Calculated properties

When an O atom (bonded to 1 In, 2 Ga and 1 Zn; 2.90 Å from the defect) at an O vacancy holding one H (charge +1; as H on metal; the missing O was bonded to 2 Ga and 1 Zn; nearest metals Ga at 1.8 Å, Zn at 1.8 Å, Ga at 2.9 Å, Zn at 3.8 Å and Ga at 3.9 Å) in amorphous InGaZnO₄ is calculated with r2SCAN (remark: not checked against measurements; a learned potential made the glass; without the cell's charged background, about 0.2 eV higher per unit of positive charge; with the core hole its sign may differ), the initial-state O 1s binding-energy shift (relative to its element's mean in the defect-free film) is 0.69 eV and the initial-state O 1s binding-energy shift (relative to the same atom without the defect) is 0.36 eV.

When one impact of a neutral 25 eV H atom on fluorinated (1̄11)-oriented surface of monoclinic-phase HfO₂ with fluorine at 18.3 atoms per square nanometre (incident along the normal, aimed at a point 0.1 Å from the highest Hf atom, on a line that passes 0.54 Å from F 1.8 Å above the top and 0.10 Å from Hf at the top, slab at 0 K, depths below the host's highest atom, negative above it) is calculated with r2SCAN molecular dynamics (remark: one trajectory, not a mean), the kinetic energy of the slab (at 0.1 fs) is 0.00 eV, the kinetic energy of the slab (at 1 fs) is 0.00 eV, the kinetic energy of the slab (at 2 fs) is 0.00 eV, the kinetic energy of the slab (at 2.9 fs) is 0.00 eV, the kinetic energy of the slab (at 3.9 fs) is 0.12 eV and the kinetic energy of the slab (at 4.9 fs) is 0.66 eV.

When the reaction CH2C(C)CH2* → CH2C(C)CH* + H* on Ru(10-11) is calculated with harmonic transition-state theory on RPBE//rev-vdW-DF2, the log10 of the forward rate constant in s⁻¹ (200 °C) is 6.7, the log10 of the forward rate constant in s⁻¹ (300 °C) is 7.8, the log10 of the forward rate constant in s⁻¹ (400 °C) is 8.6 and the log10 of the backward rate constant in s⁻¹ (300 °C, per site at unit coverages) is 6.9.

We ran rev-vdW-DF2 on B2 adsorbed on Rh(211) and found that its shortest bond from adsorbate B to surface Rh is 2.02 Å and its B-B bond length within the adsorbate is 1.84 Å.

We ran transition-state theory with Eckart tunneling on PW6B95-D3(BJ)//ωB97X-D3(BJ) on the gas-phase oxidative addition MoCp2 + SiH2Cl2 → MoH(SiHCl2)Cp2 (remark: the same calculation in ωB97M-V missed its lab check on rates; needs a change of spin, so may be far slower; may be far slower at low pressure) and found that its log10 of the rate constant in cm³ molecule⁻¹ s⁻¹ (100 °C, triplet path, high-pressure limit) is -14.9, its log10 of the rate constant in cm³ molecule⁻¹ s⁻¹ (200 °C, triplet path, high-pressure limit) is -14.9, its log10 of the rate constant in cm³ molecule⁻¹ s⁻¹ (300 °C, triplet path, high-pressure limit) is -14.9 and its log10 of the rate constant in cm³ molecule⁻¹ s⁻¹ (400 °C, triplet path, high-pressure limit) is -14.9.

We ran transition-state theory on r2SCAN+rVV10 (no better than guessing on published processes) on the initial uptake of Mo(CO)6 after the inhibitor iodoethane (100 Pa; a layer with a one-molecule gap in each cell wherever it stays) on pristine W(110) compared with an amorphous Si₃N₄ surface carrying 4.3 NH₂ and 4.3 NH groups per nm² (precursor partial pressure 10 Pa) (remark: this method missed its lab check on sticking probabilities; first steps on ideal surfaces, not a film's selectivity; one patch of a glass that a learned potential made; the slab has a lower form; this approach missed its lab check on selectivity; uptake on W(110) may be too high) and found that its log10 of the uptake rate on W(110) over that on Si3N4 (150 °C) is 11.8, its log10 of the uptake rate on W(110) over that on Si3N4 (250 °C) is 10.3 and its log10 of the uptake rate on W(110) over that on Si3N4 (350 °C) is 9.3.

When surface decomposition of SiI₂OCH₃* to SiIOCH₃* + I* on the Si termination of NbSi₂(101̄2) is calculated with harmonic transition-state theory on r2SCAN+rVV10//rev-vdW-DF2 (remark: the same calculation in rev-vdW-DF2 missed its lab check on barriers), the log10 of the forward rate constant in s⁻¹ (200 °C) is 11.4, the log10 of the forward rate constant in s⁻¹ (300 °C) is 11.5 and the log10 of the forward rate constant in s⁻¹ (400 °C) is 11.7.

When gaseous GaH3(PH3) (name: trihydrido(phosphine)gallium) is calculated with PBE0-D3(BJ)//ωB97X-D3(BJ) (remark: not checked against measurements), the vertical ionization energy is 10.02 eV, the adiabatic ionization energy (the cation is in loosely held pieces) is 8.08 eV, the adiabatic electron affinity (the anion is rearranged) is 0.17 eV and the anion vertical detachment energy (the anion is rearranged) is 2.36 eV.

We ran rev-vdW-DF2 on PH3 adsorbed on Al-terminated θ-CuAl2(001) (remark: this method missed its lab check) and found that its adsorption energy (negative if bound) is -0.52 eV.

When gaseous VO2 (name: vanadium dioxide) is calculated with CCSD(T)//ωB97X-D3(BJ), the adiabatic ionization energy is 8.29 eV.

We ran r2SCAN+rVV10 on the reaction [C2H3O2]* + WF6 → F* + [C2H3O2]WF5 at a full inhibitor layer of acetic acid (bound by AcOH + OH* → C2H3O2* + H2O; 3.4 per nm²) on amorphous SiO₂ with 4.1×10¹⁴ OH/cm² (slab cell with a surface area of 1.45 nm²) (remark: not checked against measurements; one patch of a glass that a learned potential made; the slab has a lower form) and found that its reaction energy (from the separated reactants to the adsorbed products) is -1.08 eV and its reaction energy (from the separated reactants to the separated products) is -0.06 eV.

When a Ni–S defect pair (Niᵢ–S_{Si}) in diamond cubic Si (μ_tot(q = +2) = 0 μB, μ_tot(q = +1) = 1 μB) is calculated with DD-r2SCAN (remark: other motions may carry the capture; such barriers missed their lab check, and real ones can be far lower), the Marcus capture barrier (electron capture at charge +2) is 1.27 eV.